Formula, Symmetry, Case, Functional, Remark, Workfunction ϕ [eV]
hexagonal Co, #194, "isolated 1.84 nm thick (11-20) slab, 15-atomic-layer-thick film", r²SCAN on rescaled PBEsol geometries, this method missed its lab check on elements' work functions, 4.50